[one-shot HSE06 on r2SCAN+rVV10 orbitals and geometries] a free-standing (111) film of 5 cation layers cut from monoclinic (P21/c) ZrO2, with 2 H2O taken up on each face per 49 Å² cell (remark: not checked against measurements; sensitive to the arrangement of H): shift in bulk-based ionization potential from the bare-slab value (averaged over both surfaces) = -0.34 eV